First-principles data

According to DFT (LDA), Mg2GaPN4 [Pmn21] has an effective mass of electrons of 0.33 m_0.
At the hybrid DFT (HSE06) level, the (110) surface of Pt3Sn2 [Pnma] (8.9 Å film) shows a calculated bandgap of 0.00 eV.
At the r²SCAN+SOC level, a (001) thin film of PtCu2 (ca. 11 Å thick, outermost copper exchanged for iron) shows a net magnetization of 0.63 μ_B/atom.
According to DFT-PBEsol, a (10-10) thin film of Sr2Zn6Ga3 (with a thickness of about 13 Å, orientation given in the ordered crystal's own axes) has a unit-cell parameter a of 4.205 Å, a lattice parameter b of 7.693 Å, an average nearest-neighbor distance of 2.650 Å and a vertical distance between the top and bottom atoms of 11.71 Å.
At the DFT-PBEsol level, neutral Al on the Ti site (site 2 of 5) in Ti5Cu3Al2 [P3m1] (40 atoms/cell) shows an average DOS within approximately ±0.4 eV of the Fermi level of 0.799 states/eV per atom.
At the DFT (LDA) level, the (100) surface of Hf4Fe [I4/m] (7.7 Å thick film) shows a net magnetization of 0.00 μ_B/atom.
At the PET-OMat-S (machine-learned potential) level, Zn substituting for Ga (site 2 of 2) in BaGa4O7 [Pmn2_1] (substituted fraction x = 1/16) shows a ΔE_sub of 2.13 eV.
According to DFT (r2SCAN), Nb substituting for Ti (site 2 of 2) in Ta5Ti3C8 [C222] (substituted fraction x = 1/6) has an average DOS within approximately ±0.4 eV of the Fermi level of 0.294 states/eV per atom.
At the hybrid DFT (HSE06) level, Ca substituting for In in 3R-CuInO2 (substituted fraction x = 1/7) (remark: doubtful: it includes the strain energy of another functional's geometry) shows a ΔE_sub of -1.94 eV.
According to DFT (r2SCAN), a neutral Ta vacancy (site 2 of 2) in ZrTa3C4 [R-3m] (32-atom supercell, elemental reference states) has an energy of formation of 4.19 eV.
According to HSE12, the (010) surface of BaZnO2 [Pna2_1] (3.7 Å thick film) (remark: doubtful: it includes the strain energy of another functional's geometry) has a surface energy per unit area of 0.42 J/m^2.
At the vdW-DF-C09 level, a (101) film of ScAgAs2 (about 11 Å thick (on the ordered crystal's own axes), with Pd for the outermost Ag) shows a vacuum work function of 3.63 eV.
At the PBEsol+DMFT level, a neutral Al vacancy in TiCo2Al2 [I4/mmm] (25 atoms/cell) shows a largest lasting magnetic moment of any d shell in the paramagnetic regime of 0.701 Bohr magnetons and a largest unscreened (instantaneous) d-shell local moment of 1.687 Bohr magnetons.
According to MACE-MPA-0 (machine-learned potential), K3WS4 [I-43m] (remark: without LO-TO splitting) has a highest phonon wavenumber at q = 0 (without LO–TO splitting) of 391 cm^-1.
At the DFT (r2SCAN) level, the (100) surface of Ca2Au2Cu [Immm] (8.4 Å thick film) (remark: doubtful) shows an average DOS within approximately ±0.2 eV of the Fermi level of 0.392 states/eV per atom.
At the DFT-PBEsol level, Y substituting for Ca in CaWO4 [I41/a] (25% Y) (remark: doubtful: the cell isn't fully relaxed) shows a net spin magnetisation per cell of 0.468 Bohr magnetons and a maximum local spin moment of 0.114 Bohr magnetons.
According to DFT (r2SCAN), PuZn2 [Fd-3m] has an average DOS within approximately ±0.4 eV of the Fermi level of 1.238 states/eV per atom, a DOS spin polarization near E_F of 57.02 % and a maximum local spin moment of 5.282 Bohr magnetons.
According to MACE-MPA-0 (machine-learned potential), the (001) surface of RhTaO4 [P2/c] (10.2 Å thick film) has a surface energy per unit area of 1.18 J/m^2.
At the r²SCAN+rVV10 level, a free-standing 2D crystal of HMnCl3 [P-1] (2 layers thick) (remark: not the ground state) shows a net magnetization of 1.00 μ_B/atom.
At the DFT (r2SCAN) level, Zr substituting for Ti (site 2 of 2) in Ti3NTe [Cmcm] (1 in 18) shows a ΔE_sub of 0.03 eV.
According to DFT (r2SCAN), the (100) surface of BaMg2Si2 [I4/mmm] (11.5 Å thick film) (remark: doubtful) has an average DOS within approximately ±0.2 eV of the Fermi level of 0.338 states/eV per atom.
According to DFT-PBEsol, the (001) surface of Au3Cu2 [Immm] (22.5 Å thick film) has a surface energy per unit area of 1.32 J/m^2. Experiment gives Cu0.4Au0.6 (alloy) a mean surface energy of 0.91 J/m² (1123 K).
At the DFT (r2SCAN) level, Fr6Ga8Sn [Cm] (middle pair) shows a calculated highest occupied to lowest unoccupied eigenvalue gap of 0.000 eV.
According to hybrid DFT (HSE06), As substituting for Te (site 2 of 2) in CsKNa2Te2 [P4mm] (substituted fraction x = 1/8) (remark: doubtful: it includes the strain energy of another functional's geometry) has a ΔE_sub of 2.94 eV.